Simulation summary

Task: estimate the DFT-HSE06 result for a C dangling bond (backed by three Si) near the interface of Al2O3 on 4H-SiC(0001) (0.9 Å into the 4H-SiC from interface 2, the C face, (000-1), of 4H-SiC against Al2O3, total charge 0, reaction: C• + H2 → C-H + H) (remark: one path at one site in one model; the released atom ends up bonded, not free; this method missed its lab check).
Answer: energy of the initial state with respect to the neutral dangling bond plus free H₂ 0.92 eV, transition-state energy relative to the isolated neutral dangling bond and gas-phase H₂ 0.95 eV and reaction energy for infinitely separated reactants and products 0.26 eV

Q: What does DFT-PBEsol give for wurtzite Al0.75Sc0.25N with Ca on 8.33% of the cation sites and Hf on 8.33% of the cation sites (stress-free, one quasi-random Al28Sc12Hf4Ca4N48 cell)?
A: The ε⊥(0) relative to c at fixed strain is 10.44 and the ε33^S (static) is 15.48.

Q: What does rev-vdW-DF2 give for the cyclo[CH(SiCl₃)CHCHCHCH] ring adsorbed on Si-terminated PtSi(011) (b < a < c setting)?
A: The adsorption-induced change in zero-point energy is 0.04 eV, the Bader charge on the adsorbate (net) is -1.10 e, the adsorption-induced work function change at a coverage of one adsorbate per 1.58 nm² is -0.10 eV and the highest adsorbate normal-mode frequency (harmonic approximation) is 3113 cm-1.

Q: What does harmonic transition-state theory on optB88-vdW//rev-vdW-DF2 give for the step in which adsorbed NH₃ and adsorbed O react to give adsorbed NH₂ and adsorbed OH on W(110) (remark: the same calculation in rev-vdW-DF2 missed its lab check on barriers; a lower minimum lies just before the saddle)?
A: The log10 of the forward rate constant in s⁻¹ at 200 °C, per site at unit coverages is 2.6, the log10 of the forward rate constant in s⁻¹ at 300 °C, per site at unit coverages is 4.3 and the log10 of the forward rate constant in s⁻¹ at 400 °C, per site at unit coverages is 5.5.

Q: What does HSE06 + transition-state theory with a kT/h prefactor give for a Si dangling bond (backed by two C and one N) near the interface of nitrided SiO2 on 4H-SiC(11-20) (0.6 Å into the 4H-SiC from interface 1, total charge +1, reaction: Si-H + H in a bond of the channel → bare Si + H2) (remark: one path at one site in one model; the bonds that change differ from those named; this method missed its lab check)?
A: The order of magnitude, log10(k/s⁻¹), of the forward rate with zero-point vibrational energy correction at 125 °C is 3.9, the order of magnitude, log10(k/s⁻¹), of the forward rate with zero-point vibrational energy correction at 400 °C is 7.8, the log10 of the ZPE-corrected reverse rate constant in s⁻¹ at 125 °C is 0.2 and the log10 of the ZPE-corrected reverse rate constant in s⁻¹ at 400 °C is 5.6.

Task: estimate the r2SCAN+rVV10 result for Sn(NMe2)4 adsorbed on chlorinated monoclinic HfO2(-111), with 2.3 terminal Cl and 6.9 bridging Cl per nm² (non-dissociative adsorption, θ = 0.76 nm⁻²) (remark: not checked against measurements).
Answer: adsorption energy E_ads (negative = exothermic) -0.69 eV

Q: What does DFT-HSE06 give for the oxygen vacancy near the interface between a HfO₂/SiO₂ stack and Si₀.₅Ge₀.₅(001) strained to the silicon lattice (0.1 Å into the amorphous SiO2 from interface 1, the upper (001) face of Si0.5Ge0.5 against SiO2, at a site bonded to 2 Si) (remark: one site in one model; one charge is only metastable; this method missed its lab check; includes rebonding)?
A: The position of the vertical -1 → 0 level above the top of the valence band of Si₀.₅Ge₀.₅ is -0.03 eV, the ionic relaxation energy in charge state 0 after a vertical transition from charge state -1 is 2.78 eV and the configuration-coordinate difference ΔQ between the 0 and -1 charge states is 11.8 amu^½ Å.

Task: estimate the DFT-r2SCAN result for an O atom (bonded to 3 Ga; 3.68 Å from the defect) at an O vacancy holding one H (charge -1; as H on metal; the missing O was bonded to 1 In, 2 Ga and 1 Zn; nearest metals Ga at 1.8 Å, In at 2.0 Å, In at 2.2 Å, Zn at 2.5 Å and In at 3.2 Å) in amorphous In-Ga-Zn oxide (In:Ga:Zn = 1:2:1) (remark: not checked against measurements; a learned potential made the glass; the structure isn't a minimum in HSE06; metals trap two of the electrons, and in HSE06 such forms are almost never as stable as charge +1; without the cell's charged background, about 0.2 eV higher per unit of positive charge; with the core hole its sign may differ).
Answer: ΔEB(O 1s, initial state) with respect to the pristine-film O average -0.32 eV and defect-induced initial-state shift in the O 1s binding energy of the same atom -0.33 eV

Q: What does LAK + defect scattering theory give for a substitutional Ni impurity at the Al site in Al₃Ti (#139) (Al site, Wyckoff position 4d, Al3Ti-type (D0_22)) (remark: not checked against measurements)?
A: The average residual resistivity per at.% over crystal directions, dilute limit is 17.5 μΩ cm per at.%.

Q: What does r2SCAN+rVV10 give for atomic S adsorbed on TiN(111), with a full layer of NH in the places of the next N (coverage of 1.08 × 10¹⁴ cm⁻²) (remark: an idealized termination; a bond of the surface opens)?
A: The energy cost of deforming the surface to its adsorbed geometry is 3.02 eV, the interaction energy of adsorbate and substrate frozen in their adsorbed geometries is -6.22 eV, the nonlocal vdW term of the adsorption energy is -0.01 eV, the zero-point energy change upon adsorption (ΔZPE) is 0.04 eV and the harmonic wavenumber of the highest-frequency adsorbate mode is 558 cm-1.

Q: What does HSE06 ΔSCF on r2SCAN+rVV10 geometries give for a Cl atom (bonded to Hf; one of 4 alike) of intact adsorbed HfCl4 on amorphous Al₂O₃ surface with F at an areal density of 7.2 atoms/nm² (coverage 0.90 × 10¹⁴ cm⁻²) (remark: not checked against measurements; one small patch, and a learned potential made the glass; the surface is metastable, as it has a lower form; at best metastable, as a reacted form is lower)?
A: The Cl 2p3/2 binding energy shift relative to Cl bonded to Hf in gas-phase HfCl₄ is -1.55 eV.

Task: estimate the RPBE on rescaled r2SCAN geometries result for the Ti-O pair (Ti on Al's site and interstitial O) in Al (Fm-3m) (108-site supercell) (remark: not checked against measurements; takes r2SCAN's k-mesh correction, which is too large for this functional; the interaction reaches far, so further shells and periodic images may matter; only an order of magnitude, with no vibrational entropy).
Answer: log10 of the equilibrium association constant K = [XY]/([X][Y]) in dilute solution at 100 °C (pair and free-solute concentrations per host atom) 2.4 and log10 of the equilibrium association constant K = [XY]/([X][Y]) in dilute solution at 400 °C (pair and free-solute concentrations per host atom) 1.8

Task: estimate the LAK + defect scattering theory result for a substitutional Ge impurity at the Si site in TiSi (#62) (remark: not checked against measurements; only the initial slope, as a whole at.% may add far less).
Answer: average residual resistivity per at.% over crystal directions, dilute limit 0.852 μΩ cm per at.%

Q: What does optB88-vdW//rev-vdW-DF2 give for SiHCl3 adsorbed on Si-terminated HfSi(210) (axes b < c < a) (remark: the same calculation in rev-vdW-DF2 missed its lab check on binding energies; some starts fell apart, so it may be short-lived)?
A: The G_ads (harmonic), 10 Pa, 200 °C is -0.44 eV, the G_ads (harmonic), 10 Pa, 300 °C is -0.19 eV and the G_ads (harmonic), 10 Pa, 400 °C is 0.06 eV.

Task: estimate the r2SCAN+rVV10 result for PH₃/Si(110):H, with each top-layer Si bonded to a single H (non-dissociative adsorption, θ = 0.80 nm⁻²).
Answer: energy cost of deforming the surface to its adsorbed geometry 0.00 eV, adsorbate deformation energy 0.00 eV, interaction energy of adsorbate and substrate frozen in their adsorbed geometries -0.14 eV, nonlocal vdW term of the adsorption energy -0.09 eV, zero-point energy change upon adsorption (ΔZPE) 0.02 eV and harmonic wavenumber of the highest-frequency adsorbate mode 2402 cm-1

Task: estimate the HSE06-D3(BJ)//r2SCAN+rVV10 result for the ligand transfer F* + Hhfac → hfac* + HF, which hands hfac to a top Hf atom (originally bonded to 6 F) on HfF₄(1̄11) (1.78 nm² slab cell) (remark: not checked against measurements).
Answer: adsorption energy before reaction (negative if bound) -0.93 eV, reaction energy at infinite separation of both reactants and products -0.52 eV, energy of the adsorbed product state with respect to the separated reactants -0.93 eV and product desorption energy 0.41 eV

Q: What does r2SCAN+rVV10//rev-vdW-DF2 give for the AlH(acac)/Cu(111) adsorption system (acac: acetylacetonate) (remark: the same calculation in rev-vdW-DF2 missed its lab check)?
A: The formation energy relative to Al(s), CH₄(g), H₂O(g) and H₂(g) is 3.09 eV.

Q: What does r2SCAN + Boltzmann transport with a constant mean free path give for CuAu₃ (#221) (r2SCAN-optimized geometry) (remark: this method missed its lab check; the bands' parts of the mean Hall coefficient nearly cancel, so unequal scattering could change even its sign)?
A: The effective carrier density derived from the magnitude of the averaged Hall coefficient at 295 K is 8.96 ×10²² cm⁻³ and the Hall mobility per nm of mean free path at 295 K is 0.681 cm²/Vs.

Q: What does r2SCAN with spin–orbit coupling give for ScPtZn (Cmcm) (r2SCAN structure, axes a < c < b)?
A: The ρλ along the a axis at constant λ is 11.5 ×10⁻¹⁶ Ω m², the b-axis ρ₀λ figure of merit in the constant-mean-free-path approximation is 19.6 ×10⁻¹⁶ Ω m², the (ρ₀λ)_c, constant mean free path is 15.0 ×10⁻¹⁶ Ω m² and the ρ×λ figure of merit (constant mean free path, from the isotropic average of the conductivity tensor) is 14.7 ×10⁻¹⁶ Ω m².

Q: What does ωB97M-V/SMD//B3LYP-D4 give for the aqueous reaction of NH₃ with Ti(OH)₃-NHTi(OH)₃ (a model cluster for the oxidised surface of titanium nitride) that breaks the Ti–N bond (microsolvated by 3 extra waters, 1 mol/L etchant, metal binds the entering ligand first) (remark: this method missed its lab check; the metal has fewer neighbors than in many solids, so may react far more easily than its film; the metal may hold too few waters; ωB97M-V's barriers on metals are below measured ones; forms with a further bridge, which can be much lower, were left out)?
A: The gas-phase electronic component of the free-energy barrier at 25 °C is 56.7 kJ/mol, the continuum solvation term of the activation Gibbs energy ΔG‡ at 25 °C is 10.2 kJ/mol, the ΔZPE‡ at 25 °C is -14.2 kJ/mol, the ΔH_therm contribution to ΔG‡(25 °C) is 2.3 kJ/mol and the contribution of the entropy of activation to ΔG‡ at 25 °C (−TΔS‡) is -8.1 kJ/mol.

Q: What does r2SCAN on r2SCAN+rVV10 geometries give for a free-standing (110) slab of monoclinic (P21/c) Hf₀.₅Zr₀.₅O₂ with 8 cation layers (Hf and Zr on alternate atomic planes, top and bottom surfaces each with 2 × (2 F in place of one O) per 38 Å² cell) (remark: not checked against measurements)?
A: The surface energy σ (mean of both faces, relative to the crystal and free HF and H2O at 0 K) is -0.40 J/m2, the total energy referenced to the monoclinic (P21/c) bulk crystal and isolated HF and H₂O at T = 0 K is -118.4 meV per cation, the parent-crystal ΔE vs. bulk monoclinic (P21/c) is 0.3 meV per cation, the substitution energy per O replaced with 2 F, relative to the clean slab, with HF as reactant and H₂O as by-product (negative if exothermic) is -2.353 eV and the absolute electrostatic potential energy difference between the vacuum regions on either side of the slab is 0.07 eV.

Task: estimate the PW6B95-D3(BJ) on a saddle from the learned potential OrbMol-v2 result for the gas-phase reaction Si(OCH3)3(CH2CH2CH3) + SiH(NH2)3 → SiH(OCH3)2(CH2CH2CH3) + Si(NH2)3(OCH3) (second reactant: a molecular model of a hydride on nitride; surface modeled: silicon nitride) (remark: not checked against measurements; DFT didn't confirm this saddle).
Answer: singlet TS electronic energy with respect to the isolated reactants 60.0 kJ/mol

Q: What does scalar-relativistic r2SCAN give for an isolated pair of neutral Cl and Te atoms (lowest electronic state found, classical scattering by the repulsive part of the potential, by centre-of-mass energy) (remark: not checked against measurements)?
A: The MTCS at 100 eV is 4.60 Å², the MTCS at 300 eV is 2.73 Å², the MTCS at 1000 eV is 1.38 Å² and the MTCS at 3000 eV is 0.667 Å².

Task: estimate the LAK on r2SCAN geometries result for a Ga atom (bonded to 5 O at 1.91 to 1.98 Å) in amorphous oxide with a metal composition of In:Ga:Zn = 2:2:1 (defect-free quenched configuration #4) (remark: such values missed their lab check; a learned potential made the glass).
Answer: ⁷¹Ga quadrupole coupling C_Q (eQV_zz/h) -14.7 MHz